Q: What does PET-OMat-S (machine-learned potential) give for VRuCoNi (Pmmm, no. 47)?
A: The enthalpy of formation is -0.17 eV per atom.

Q: What does OFR2 give for VW₄Ge₃ (I4/mcm, no. 140) (remark: doubtful: it includes the strain energy of another functional's geometry)?
A: The enthalpy of formation is 0.05 eV per atom.